Simulation summary

At the HSE06 level, Ni on Si's site in 3C-SiC in F-43m (3C polytype, charge -1, spin 3/2, about Td symmetry, nucleus: Si with 4 C at 1.88 to 1.89 Å, 6.16 Å from the atom with the most spin, mean of 12 alike) (remark: the isotropic part lacks core polarization) shows an isotropic ²⁹Si hyperfine parameter A$_{iso}$ of -0.38 MHz and an anisotropic part b of the silicon-29 hyperfine interaction (where A∥ = a + 2b) of -0.16 MHz. According to DD-PBE0 on HSE06 geometries, As on Si's site next to S on Si's site in diamond cubic Si in Fd-3m (charge 0, spin 1/2, about Cs symmetry, nucleus: Si with 4 Si at 2.36 to 2.37 Å, 5.88 Å from the atom with the most spin, mean of 2 alike) (remark: the cell is far too small for this state; the isotropic part lacks core polarization) has an isotropic ²⁹Si hyperfine parameter A$_{iso}$ of -19.5 MHz and an anisotropic part b of the silicon-29 hyperfine interaction (where A∥ = a + 2b) of -0.46 MHz.